DFT results

Compound	Space group	Case	Theory	Nearest-neighbor Ti-Te distance (charge state +2) [Å]	Δr(Ti) from the lattice site, q = +2 [Å]	Nearest-neighbor Ti-Te distance (charge state +1) [Å]	Δr(Ti) from the lattice site, q = +1 [Å]	Nearest-neighbor Ti-Te distance (charge state 0) [Å]	Δr(Ti) from the lattice site, q = 0 [Å]
Mg3CdTe4	P-43m, No. 215	point defect Ti_Mg, chemically ordered alloy	r²SCAN+rVV10	2.65	0.01	2.72	0.01	2.80	0.00